Relaxed structures from a DFT study of the etch step (*Ge)(*Si)GeCl2 + Cl(g) → (*Ge)GeCl3 + *Si• (Cl• breaking the Ge-Si back bond, from the Ge side; once the site has reacted with 1 Cl2) on Si0.5Ge0.5(100)-(2×1), with one Cl on each dimer atom

They can include metastable forms and reference structures, such as a clean host or a free molecule. Learned potentials proposed many of the starting structures, and made any amorphous part.

A slab (Cl10Ge28H16Si28), relaxed in r2SCAN+rVV10 with the first 32 atoms held:
82
Lattice="11.0667 0 0 0 11.0667 0 0 0 27.5" pbc="T T F"
H 3.596 0.844 6.008
H 9.13 0.837 6.005
H 4.705 1.918 6.013
H 10.255 1.961 6.027
H 0.814 3.578 6.035
H 6.37 3.603 6.013
H 1.926 4.693 6.019
H 7.489 4.716 6.039
H 9.122 6.337 6.039
H 3.593 6.367 6
H 4.722 7.495 6.027
H 10.248 7.492 6.04
H 0.82 9.111 6.042
H 6.348 9.117 6.04
H 1.931 10.231 6.012
H 7.464 10.232 6.009
Ge 2.767 0 6.954
Ge 8.3 0 6.954
Si 0 2.767 6.954
Ge 5.533 2.767 6.954
Ge 2.767 5.533 6.954
Si 8.3 5.533 6.954
Si 0 8.3 6.954
Si 5.533 8.3 6.954
Si 1.383 1.383 8.337
Ge 6.917 1.383 8.337
Si 4.15 4.15 8.337
Ge 9.683 4.15 8.337
Si 1.383 6.917 8.337
Si 6.917 6.917 8.337
Ge 4.15 9.683 8.337
Ge 9.683 9.683 8.337
Si 2.732 2.788 9.662
Si 0.029 5.537 9.687
Ge 5.535 5.537 9.72
Ge 2.758 8.28 9.729
Si 8.283 8.293 9.706
Si 5.542 11.043 9.704
Ge 11.061 0.041 9.762
Ge 8.322 2.751 9.775
Ge 4.113 1.358 11
Si 1.344 4.129 11.05
Si 6.944 4.178 11.066
Ge 9.702 6.915 11.064
Si 1.405 9.693 11.054
Ge 6.891 9.658 11.146
Si 9.688 1.398 11.208
Ge 4.173 6.945 11.21
Ge 5.566 2.74 12.35
Si 8.253 5.574 12.407
Si 2.727 11.046 12.393
Si 11.059 2.825 12.496
Ge 2.719 5.456 12.501
Ge 0.112 8.315 12.472
Ge 8.317 11.043 12.611
Si 5.529 8.34 12.66
Si 1.402 1.396 13.718
Ge 4.207 4.092 13.825
Ge 9.634 4.248 13.858
Si 6.936 6.866 13.921
Si 9.773 9.609 13.884
Si 4.091 9.841 13.901
Ge 6.842 1.419 13.967
Ge 1.428 6.862 14.01
Si 0.045 0.054 15.056
Ge 3.205 2.255 15.056
Ge 7.721 3.378 15.142
Si 5.963 5.05 15.093
Ge 8.849 7.765 15.12
Si 4.966 0.55 15.167
Si 10.576 6.001 15.181
Ge 3.085 8.183 15.385
Cl 5.255 8.057 16.056
Cl 9.882 1.188 16.219
Cl 1.302 10.272 16.451
Cl 2.483 2.754 17.032
Cl 5.287 5.096 17.029
Cl 5.365 0.21 17.144
Cl 10.856 5.381 17.104
Cl 8.447 8.353 17.165
Cl 7.966 3.222 17.298
Cl 2.445 7.612 17.391

A slab (Cl11Ge28H16Si28, net moment 1 μB), relaxed in r2SCAN+rVV10 with the first 32 atoms held:
83
Lattice="11.0667 0 0 0 11.0667 0 0 0 27.5" pbc="T T F"
H 3.596 0.844 6.008
H 9.13 0.837 6.005
H 4.705 1.918 6.013
H 10.255 1.961 6.027
H 0.814 3.578 6.035
H 6.37 3.603 6.013
H 1.926 4.693 6.019
H 7.489 4.716 6.039
H 9.122 6.337 6.039
H 3.593 6.367 6
H 4.722 7.495 6.027
H 10.248 7.492 6.04
H 0.82 9.111 6.042
H 6.348 9.117 6.04
H 1.931 10.231 6.012
H 7.464 10.232 6.009
Ge 2.767 0 6.954
Ge 8.3 0 6.954
Si 0 2.767 6.954
Ge 5.533 2.767 6.954
Ge 2.767 5.533 6.954
Si 8.3 5.533 6.954
Si 0 8.3 6.954
Si 5.533 8.3 6.954
Si 1.383 1.383 8.337
Ge 6.917 1.383 8.337
Si 4.15 4.15 8.337
Ge 9.683 4.15 8.337
Si 1.383 6.917 8.337
Si 6.917 6.917 8.337
Ge 4.15 9.683 8.337
Ge 9.683 9.683 8.337
Si 2.732 2.789 9.66
Si 0.029 5.537 9.688
Ge 5.534 5.538 9.719
Ge 2.757 8.281 9.729
Si 8.281 8.293 9.705
Si 5.545 11.042 9.706
Ge 11.061 0.04 9.762
Ge 8.323 2.75 9.776
Ge 4.115 1.363 10.996
Si 1.344 4.127 11.051
Si 6.942 4.179 11.063
Ge 9.696 6.913 11.062
Si 1.404 9.692 11.056
Si 9.691 1.397 11.209
Ge 4.171 6.946 11.21
Ge 6.897 9.66 11.151
Ge 5.566 2.744 12.347
Si 8.247 5.572 12.408
Si 2.727 11.053 12.386
Si 11.061 2.822 12.498
Ge 2.724 5.451 12.503
Ge 0.102 8.314 12.469
Ge 8.328 11.041 12.619
Si 5.53 8.339 12.66
Si 1.407 1.396 13.722
Ge 4.212 4.092 13.833
Ge 9.625 4.239 13.854
Si 6.934 6.864 13.923
Si 9.784 9.607 13.901
Si 4.097 9.852 13.886
Ge 6.841 1.417 13.957
Ge 1.402 6.844 13.998
Si 0.077 0.041 15.075
Ge 3.209 2.255 15.061
Ge 7.718 3.367 15.146
Si 5.967 5.05 15.105
Ge 8.84 7.768 15.128
Si 4.973 0.551 15.172
Si 10.552 5.99 15.184
Ge 3.059 8.196 15.345
Cl 5.172 8.054 16.1
Cl 9.906 1.166 16.237
Cl 1.373 10.303 16.467
Cl 2.488 2.771 17.029
Cl 5.309 5.096 17.044
Cl 5.41 0.217 17.131
Cl 10.814 5.344 17.099
Cl 8.412 8.341 17.167
Cl 7.963 3.188 17.294
Cl 2.312 7.491 17.314
Cl 3.236 9.186 19.176

A slab (Cl11Ge28H16Si28, net moment 1 μB), relaxed in r2SCAN+rVV10 with the first 32 atoms held:
83
Lattice="11.0667 0 0 0 11.0667 0 0 0 27.5" pbc="T T F"
H 3.596 0.844 6.008
H 9.13 0.837 6.005
H 4.705 1.918 6.013
H 10.255 1.961 6.027
H 0.814 3.578 6.035
H 6.37 3.603 6.013
H 1.926 4.693 6.019
H 7.489 4.716 6.039
H 9.122 6.337 6.039
H 3.593 6.367 6
H 4.722 7.495 6.027
H 10.248 7.492 6.04
H 0.82 9.111 6.042
H 6.348 9.117 6.04
H 1.931 10.231 6.012
H 7.464 10.232 6.009
Ge 2.767 0 6.954
Ge 8.3 0 6.954
Si 0 2.767 6.954
Ge 5.533 2.767 6.954
Ge 2.767 5.533 6.954
Si 8.3 5.533 6.954
Si 0 8.3 6.954
Si 5.533 8.3 6.954
Si 1.383 1.383 8.337
Ge 6.917 1.383 8.337
Si 4.15 4.15 8.337
Ge 9.683 4.15 8.337
Si 1.383 6.917 8.337
Si 6.917 6.917 8.337
Ge 4.15 9.683 8.337
Ge 9.683 9.683 8.337
Si 2.738 2.779 9.644
Si 0.026 5.544 9.684
Ge 5.534 5.54 9.714
Ge 2.754 8.291 9.735
Si 8.263 8.3 9.71
Si 5.555 11.039 9.726
Ge 11.062 0.035 9.763
Ge 8.329 2.744 9.778
Ge 4.113 1.368 11
Si 1.353 4.117 11.01
Si 6.939 4.173 11.05
Ge 9.674 6.917 11.05
Si 1.397 9.696 11.073
Si 9.692 1.379 11.214
Ge 4.181 6.957 11.203
Ge 6.912 9.664 11.207
Ge 5.588 2.732 12.348
Si 2.707 0.025 12.399
Ge 2.762 5.407 12.441
Si 8.223 5.576 12.394
Si 11.053 2.842 12.46
Ge 0.086 8.287 12.457
Si 5.49 8.356 12.705
Ge 8.4 11.012 12.694
Si 1.408 1.486 13.73
Ge 4.283 4.138 13.824
Ge 9.584 4.206 13.814
Ge 1.34 6.703 13.875
Si 6.964 6.906 13.92
Si 3.974 9.823 13.921
Ge 6.822 1.365 13.962
Si 9.925 9.603 14.011
Ge 3.258 2.336 15.048
Ge 7.708 3.321 15.126
Si 6.04 5.088 15.115
Si 0.206 0.126 15.192
Si 4.928 0.52 15.175
Si 10.535 5.911 15.159
Ge 8.884 7.75 15.153
Ge 2.647 8.226 15.242
Cl 9.797 1.028 16.264
Cl 4.355 7.873 16.506
Cl 1.703 11.023 16.625
Cl 1.052 8.133 16.785
Cl 2.654 3.031 17.029
Cl 10.826 5.116 17.007
Cl 5.394 0.147 17.129
Cl 5.562 5.168 17.09
Cl 8.304 8.225 17.18
Cl 7.956 3.1 17.272
Cl 2.705 5.212 18.858

A slab (Cl11Ge28H16Si28, net moment 1 μB), relaxed in r2SCAN+rVV10 with the first 32 atoms held:
83
Lattice="11.0667 0 0 0 11.0667 0 0 0 27.5" pbc="T T F"
H 3.596 0.844 6.008
H 9.13 0.837 6.005
H 4.705 1.918 6.013
H 10.255 1.961 6.027
H 0.814 3.578 6.035
H 6.37 3.603 6.013
H 1.926 4.693 6.019
H 7.489 4.716 6.039
H 9.122 6.337 6.039
H 3.593 6.367 6
H 4.722 7.495 6.027
H 10.248 7.492 6.04
H 0.82 9.111 6.042
H 6.348 9.117 6.04
H 1.931 10.231 6.012
H 7.464 10.232 6.009
Ge 2.767 0 6.954
Ge 8.3 0 6.954
Si 0 2.767 6.954
Ge 5.533 2.767 6.954
Ge 2.767 5.533 6.954
Si 8.3 5.533 6.954
Si 0 8.3 6.954
Si 5.533 8.3 6.954
Si 1.383 1.383 8.337
Ge 6.917 1.383 8.337
Si 4.15 4.15 8.337
Ge 9.683 4.15 8.337
Si 1.383 6.917 8.337
Si 6.917 6.917 8.337
Ge 4.15 9.683 8.337
Ge 9.683 9.683 8.337
Si 2.732 2.789 9.66
Si 0.03 5.536 9.689
Ge 5.534 5.538 9.719
Ge 2.758 8.28 9.73
Si 8.282 8.292 9.705
Si 5.544 11.042 9.706
Ge 11.062 0.04 9.762
Ge 8.323 2.75 9.776
Ge 4.115 1.362 10.996
Si 1.345 4.128 11.052
Si 6.942 4.179 11.063
Ge 9.697 6.913 11.062
Si 1.405 9.692 11.056
Ge 6.897 9.659 11.15
Si 9.692 1.396 11.208
Ge 4.172 6.944 11.211
Ge 5.565 2.745 12.347
Si 8.248 5.572 12.408
Si 2.728 11.052 12.388
Si 11.062 2.821 12.498
Ge 2.724 5.451 12.505
Ge 0.103 8.314 12.469
Ge 8.327 11.041 12.616
Si 5.531 8.337 12.66
Si 1.409 1.395 13.724
Ge 4.21 4.089 13.835
Ge 9.627 4.239 13.853
Si 6.935 6.863 13.923
Si 9.78 9.606 13.898
Si 4.097 9.849 13.887
Ge 6.841 1.417 13.954
Ge 1.403 6.847 14.001
Si 0.071 0.04 15.071
Ge 3.212 2.249 15.067
Ge 7.72 3.366 15.144
Si 5.967 5.047 15.103
Ge 8.84 7.766 15.129
Si 4.978 0.548 15.171
Si 10.555 5.989 15.184
Ge 3.058 8.197 15.352
Cl 5.175 8.05 16.099
Cl 9.905 1.166 16.237
Cl 1.363 10.291 16.462
Cl 2.501 2.744 17.043
Cl 5.31 5.089 17.043
Cl 5.424 0.214 17.127
Cl 10.822 5.341 17.098
Cl 8.413 8.34 17.168
Cl 7.967 3.191 17.293
Cl 2.323 7.501 17.329
Cl 3.189 9.272 19.164

A slab (Cl11Ge28H16Si28, net moment 1 μB), relaxed in r2SCAN+rVV10 with the first 32 atoms held:
83
Lattice="11.0667 0 0 0 11.0667 0 0 0 27.5" pbc="T T F"
H 3.596 0.844 6.008
H 9.13 0.837 6.005
H 4.705 1.918 6.013
H 10.255 1.961 6.027
H 0.814 3.578 6.035
H 6.37 3.603 6.013
H 1.926 4.693 6.019
H 7.489 4.716 6.039
H 9.122 6.337 6.039
H 3.593 6.367 6
H 4.722 7.495 6.027
H 10.248 7.492 6.04
H 0.82 9.111 6.042
H 6.348 9.117 6.04
H 1.931 10.231 6.012
H 7.464 10.232 6.009
Ge 2.767 0 6.954
Ge 8.3 0 6.954
Si 0 2.767 6.954
Ge 5.533 2.767 6.954
Ge 2.767 5.533 6.954
Si 8.3 5.533 6.954
Si 0 8.3 6.954
Si 5.533 8.3 6.954
Si 1.383 1.383 8.337
Ge 6.917 1.383 8.337
Si 4.15 4.15 8.337
Ge 9.683 4.15 8.337
Si 1.383 6.917 8.337
Si 6.917 6.917 8.337
Ge 4.15 9.683 8.337
Ge 9.683 9.683 8.337
Si 2.724 2.811 9.665
Si 0.046 5.537 9.699
Ge 5.517 5.536 9.713
Ge 2.754 8.265 9.737
Si 8.297 8.282 9.694
Si 5.542 11.053 9.706
Ge 0.001 0.032 9.755
Ge 8.318 2.751 9.775
Ge 4.112 1.394 10.989
Si 1.374 4.166 11.099
Si 6.913 4.172 11.05
Ge 9.714 6.91 11.069
Ge 6.911 9.649 11.112
Si 1.412 9.691 11.058
Si 9.711 1.401 11.187
Ge 4.136 6.898 11.231
Ge 5.51 2.801 12.381
Si 8.25 5.54 12.371
Si 2.765 11.04 12.361
Si 0.02 2.818 12.485
Ge 0.075 8.357 12.495
Si 5.539 8.302 12.578
Ge 8.326 11.05 12.562
Ge 2.721 5.458 12.673
Si 1.435 1.383 13.698
Ge 9.568 4.153 13.825
Si 6.93 6.851 13.831
Si 4.122 9.738 13.758
Ge 6.802 1.371 13.865
Si 9.736 9.647 13.896
Ge 4.213 4.075 14.043
Ge 1.23 6.845 14.087
Si 0.13 0.007 15.033
Si 5.015 0.374 15.064
Ge 3.271 2.075 15.109
Ge 7.69 3.248 15.121
Si 6.088 5.083 15.148
Ge 8.748 7.805 15.078
Si 10.34 5.942 15.158
Cl 1.63 10.103 16.061
Ge 2.354 7.202 16.282
Cl 4.317 8.128 16.332
Cl 10.173 1.083 16.419
Cl 2.72 5.12 16.705
Cl 5.603 11.058 16.986
Cl 10.407 5.306 17.1
Cl 6.002 5.53 17.139
Cl 8.256 8.418 17.092
Cl 2.699 2.11 17.201
Cl 7.842 2.849 17.247
Cl 1.437 7.776 18.14

A slab (Cl11Ge28H16Si28, net moment 1 μB), relaxed in r2SCAN+rVV10 with the first 32 atoms held:
83
Lattice="11.0667 0 0 0 11.0667 0 0 0 27.5" pbc="T T F"
H 3.596 0.844 6.008
H 9.13 0.837 6.006
H 4.704 1.918 6.013
H 10.255 1.961 6.027
H 0.814 3.578 6.035
H 6.37 3.603 6.013
H 1.926 4.693 6.019
H 7.489 4.716 6.039
H 9.122 6.337 6.039
H 3.593 6.368 6
H 4.722 7.494 6.027
H 10.248 7.492 6.04
H 0.82 9.111 6.042
H 6.348 9.117 6.04
H 1.931 10.231 6.012
H 7.464 10.232 6.009
Ge 2.767 0 6.954
Ge 8.3 0 6.954
Si 0 2.767 6.954
Ge 5.533 2.767 6.954
Ge 2.767 5.533 6.954
Si 8.3 5.533 6.954
Si 0 8.3 6.954
Si 5.533 8.3 6.954
Si 1.383 1.383 8.337
Ge 6.917 1.383 8.337
Si 4.15 4.15 8.337
Ge 9.683 4.15 8.337
Si 1.383 6.917 8.337
Si 6.917 6.917 8.337
Ge 4.15 9.683 8.337
Ge 9.683 9.683 8.337
Si 2.724 2.811 9.664
Si 0.047 5.537 9.7
Ge 5.516 5.537 9.713
Ge 2.755 8.264 9.737
Si 8.297 8.283 9.693
Si 5.542 11.053 9.707
Ge 0.001 0.031 9.755
Ge 8.318 2.75 9.776
Ge 4.109 1.392 10.988
Si 1.374 4.166 11.099
Si 6.911 4.171 11.05
Ge 9.714 6.91 11.069
Ge 6.91 9.646 11.112
Si 1.411 9.69 11.059
Si 9.71 1.399 11.188
Ge 4.136 6.897 11.231
Ge 5.509 2.798 12.38
Si 8.248 5.54 12.369
Si 2.766 11.038 12.361
Si 0.02 2.816 12.484
Ge 0.076 8.354 12.496
Si 5.536 8.304 12.579
Ge 8.324 11.047 12.562
Ge 2.721 5.457 12.673
Si 1.433 1.381 13.698
Ge 9.567 4.153 13.821
Si 6.929 6.85 13.829
Si 4.111 9.728 13.763
Ge 6.8 1.368 13.864
Si 9.736 9.646 13.897
Ge 4.212 4.072 14.043
Ge 1.234 6.845 14.09
Si 0.131 0.005 15.035
Si 5.013 0.365 15.06
Ge 3.272 2.071 15.108
Ge 7.69 3.245 15.116
Si 6.088 5.081 15.146
Ge 8.748 7.803 15.077
Si 10.341 5.939 15.155
Cl 1.634 10.102 16.06
Ge 2.352 7.201 16.287
Cl 10.173 1.074 16.425
Cl 4.312 8.127 16.366
Cl 2.718 5.118 16.709
Cl 5.603 11.057 16.982
Cl 10.403 5.293 17.094
Cl 6.005 5.524 17.137
Cl 8.255 8.413 17.092
Cl 2.7 2.109 17.199
Cl 7.841 2.844 17.241
Cl 1.407 7.771 18.132

A slab (Cl11Ge28H16Si28, net moment 1 μB), relaxed in r2SCAN+rVV10 with the first 32 atoms held:
83
Lattice="11.0667 0 0 0 11.0667 0 0 0 27.5" pbc="T T F"
H 3.596 0.844 6.008
H 9.13 0.837 6.005
H 4.705 1.918 6.013
H 10.255 1.961 6.027
H 0.814 3.578 6.035
H 6.37 3.603 6.013
H 1.926 4.693 6.019
H 7.489 4.716 6.039
H 9.122 6.337 6.039
H 3.593 6.367 6
H 4.722 7.495 6.027
H 10.248 7.492 6.04
H 0.82 9.111 6.042
H 6.348 9.117 6.04
H 1.931 10.231 6.012
H 7.464 10.232 6.009
Ge 2.767 0 6.954
Ge 8.3 0 6.954
Si 0 2.767 6.954
Ge 5.533 2.767 6.954
Ge 2.767 5.533 6.954
Si 8.3 5.533 6.954
Si 0 8.3 6.954
Si 5.533 8.3 6.954
Si 1.383 1.383 8.337
Ge 6.917 1.383 8.337
Si 4.15 4.15 8.337
Ge 9.683 4.15 8.337
Si 1.383 6.917 8.337
Si 6.917 6.917 8.337
Ge 4.15 9.683 8.337
Ge 9.683 9.683 8.337
Si 2.724 2.811 9.665
Si 0.047 5.537 9.7
Ge 5.516 5.536 9.714
Ge 2.754 8.265 9.737
Si 8.297 8.282 9.694
Si 5.542 11.053 9.707
Ge 0.001 0.032 9.755
Ge 8.318 2.751 9.775
Ge 4.111 1.393 10.988
Si 1.374 4.166 11.099
Si 6.913 4.171 11.051
Ge 9.714 6.91 11.069
Ge 6.911 9.648 11.112
Si 1.412 9.691 11.058
Si 9.71 1.401 11.188
Ge 4.136 6.898 11.231
Ge 5.51 2.799 12.382
Si 8.25 5.54 12.372
Si 2.765 11.041 12.36
Si 0.019 2.818 12.486
Ge 0.075 8.356 12.494
Si 5.538 8.302 12.577
Ge 8.325 11.05 12.562
Ge 2.721 5.458 12.674
Si 1.435 1.383 13.698
Ge 9.569 4.153 13.826
Si 6.929 6.851 13.831
Si 4.122 9.739 13.756
Ge 6.802 1.37 13.866
Si 9.735 9.647 13.894
Ge 4.213 4.074 14.043
Ge 1.23 6.845 14.088
Si 0.13 0.005 15.033
Si 5.014 0.373 15.064
Ge 3.271 2.074 15.109
Ge 7.692 3.247 15.12
Si 6.088 5.082 15.148
Ge 8.747 7.806 15.076
Si 10.339 5.944 15.158
Cl 1.629 10.098 16.058
Ge 2.358 7.2 16.283
Cl 4.325 8.121 16.318
Cl 10.173 1.076 16.422
Cl 2.719 5.117 16.704
Cl 5.598 11.056 16.986
Cl 10.409 5.318 17.104
Cl 6.001 5.525 17.14
Cl 8.254 8.419 17.09
Cl 2.696 2.107 17.2
Cl 7.847 2.849 17.246
Cl 1.461 7.778 18.149

A slab (Cl11Ge28H16Si28, net moment 1 μB), relaxed in r2SCAN+rVV10 with the first 32 atoms held:
83
Lattice="11.0667 0 0 0 11.0667 0 0 0 27.5" pbc="T T F"
H 3.596 0.844 6.008
H 9.13 0.837 6.005
H 4.705 1.918 6.013
H 10.255 1.961 6.027
H 0.814 3.578 6.035
H 6.37 3.603 6.013
H 1.926 4.693 6.019
H 7.489 4.716 6.039
H 9.122 6.337 6.039
H 3.593 6.367 6
H 4.722 7.495 6.027
H 10.248 7.492 6.04
H 0.82 9.111 6.042
H 6.348 9.117 6.04
H 1.931 10.231 6.012
H 7.464 10.232 6.009
Ge 2.767 0 6.954
Ge 8.3 0 6.954
Si 0 2.767 6.954
Ge 5.533 2.767 6.954
Ge 2.767 5.533 6.954
Si 8.3 5.533 6.954
Si 0 8.3 6.954
Si 5.533 8.3 6.954
Si 1.383 1.383 8.337
Ge 6.917 1.383 8.337
Si 4.15 4.15 8.337
Ge 9.683 4.15 8.337
Si 1.383 6.917 8.337
Si 6.917 6.917 8.337
Ge 4.15 9.683 8.337
Ge 9.683 9.683 8.337
Si 2.733 2.774 9.688
Si 0.044 5.52 9.695
Ge 5.533 5.536 9.72
Ge 2.753 8.279 9.733
Si 8.284 8.294 9.664
Si 5.531 11.061 9.702
Ge 11.064 0.052 9.762
Ge 8.325 2.751 9.782
Ge 9.669 6.901 11.008
Ge 4.095 1.327 11.062
Si 1.361 4.124 11.097
Si 6.928 4.165 11.071
Si 1.386 9.689 11.055
Ge 6.949 9.704 11.074
Si 9.715 1.421 11.221
Ge 4.164 6.933 11.21
Ge 5.519 2.781 12.387
Si 8.285 5.538 12.388
Ge 11.065 8.341 12.402
Si 5.629 8.35 12.516
Si 2.727 10.951 12.469
Ge 8.306 0.032 12.596
Si 0.031 2.794 12.569
Ge 2.69 5.5 12.566
Si 1.424 1.314 13.823
Si 6.968 6.887 13.809
Si 4.285 9.745 13.842
Ge 4.17 4.119 13.913
Ge 9.642 4.244 13.911
Ge 1.273 6.947 13.916
Si 9.715 9.645 13.864
Ge 6.845 1.475 13.966
Si 5.035 0.49 15.149
Ge 3.256 2.196 15.123
Si 5.951 5.19 15.074
Ge 8.794 7.801 15.091
Si 0.039 11.018 15.142
Ge 7.674 3.445 15.173
Si 10.532 6.069 15.172
Cl 3.759 8.29 15.254
Cl 9.965 1.127 16.363
Cl 1.205 9.847 16.384
Cl 5.425 5.748 16.971
Cl 2.634 2.637 17.144
Cl 10.967 5.571 17.108
Cl 8.256 8.393 17.105
Cl 5.439 11.002 17.071
Cl 7.867 3.228 17.324
Cl 2.755 7.606 18.713
Ge 1.205 9.01 19.404
Cl 2.457 10.751 19.833

A slab (Cl11Ge28H16Si28, net moment 1 μB), relaxed in r2SCAN+rVV10 with the first 32 atoms held:
83
Lattice="11.0667 0 0 0 11.0667 0 0 0 27.5" pbc="T T F"
H 3.596 0.844 6.008
H 9.13 0.837 6.005
H 4.705 1.918 6.013
H 10.255 1.961 6.027
H 0.814 3.578 6.035
H 6.37 3.603 6.013
H 1.926 4.693 6.019
H 7.489 4.716 6.039
H 9.122 6.337 6.039
H 3.593 6.367 6
H 4.722 7.495 6.027
H 10.248 7.492 6.04
H 0.82 9.111 6.042
H 6.348 9.117 6.04
H 1.931 10.231 6.012
H 7.464 10.232 6.009
Ge 2.767 0 6.954
Ge 8.3 0 6.954
Si 0 2.767 6.954
Ge 5.533 2.767 6.954
Ge 2.767 5.533 6.954
Si 8.3 5.533 6.954
Si 0 8.3 6.954
Si 5.533 8.3 6.954
Si 1.383 1.383 8.337
Ge 6.917 1.383 8.337
Si 4.15 4.15 8.337
Ge 9.683 4.15 8.337
Si 1.383 6.917 8.337
Si 6.917 6.917 8.337
Ge 4.15 9.683 8.337
Ge 9.683 9.683 8.337
Si 2.724 2.811 9.665
Si 0.047 5.537 9.7
Ge 5.517 5.536 9.713
Ge 2.754 8.265 9.737
Si 8.297 8.282 9.694
Si 5.542 11.053 9.706
Ge 0.001 0.032 9.755
Ge 8.318 2.751 9.775
Ge 4.112 1.394 10.989
Si 1.374 4.166 11.1
Si 6.913 4.172 11.051
Ge 9.714 6.91 11.069
Ge 6.911 9.649 11.112
Si 1.412 9.692 11.057
Si 9.711 1.401 11.188
Ge 4.136 6.897 11.23
Ge 5.511 2.801 12.382
Si 8.25 5.54 12.372
Si 2.765 11.04 12.36
Si 0.02 2.817 12.487
Ge 0.075 8.357 12.494
Si 5.538 8.301 12.577
Ge 8.325 11.05 12.561
Ge 2.721 5.458 12.673
Si 1.436 1.382 13.699
Ge 9.568 4.152 13.827
Si 6.929 6.85 13.831
Si 4.123 9.738 13.757
Ge 6.803 1.371 13.866
Si 9.735 9.648 13.894
Ge 4.213 4.074 14.043
Ge 1.229 6.845 14.087
Si 0.13 0.006 15.032
Si 5.015 0.373 15.065
Ge 3.272 2.074 15.109
Ge 7.69 3.248 15.122
Si 6.087 5.082 15.149
Ge 8.747 7.806 15.076
Si 10.339 5.944 15.157
Cl 1.623 10.098 16.065
Ge 2.358 7.2 16.28
Cl 4.327 8.121 16.306
Cl 10.172 1.084 16.416
Cl 2.721 5.116 16.7
Cl 5.601 11.055 16.986
Cl 10.411 5.32 17.103
Cl 6.001 5.528 17.141
Cl 8.256 8.419 17.09
Cl 2.699 2.107 17.201
Cl 7.846 2.851 17.248
Cl 1.473 7.776 18.153
